Calculated properties

Compound & Symmetry & System & Functional & Result \\
\hline
Ti$_2$CN & P3m1 & Sn-on-Ti substitution (site 1 of 6), 1 out of 24 & DFT-PBEsol & N(E) within ~0.4 eV of E$_F$ 0.313 states/eV per atom \\
La$_2$Pt$_3$Zn$_2$ & P2$_1$/m & Au-on-Zn substitution, 1 out of 8 & DFT-r2SCAN & N(E) within ~0.4 eV of E$_F$ 0.477 states/eV per atom \\
Sc3Zr3MnSb2 & P-62m & - & DFT-r2SCAN & N(E) within ~0.4 eV of E$_F$ 0.843 states/eV per atom; spin polarisation in the vicinity of the Fermi level 33.82 %; largest single-site spin moment (m$_{max}$) 3.023 μ_B \\
Pt5NiAl9 & P3m1 & - & DFT-HSE06 & N(E) within ~0.4 eV of E$_F$ 0.168 states/eV per atom \\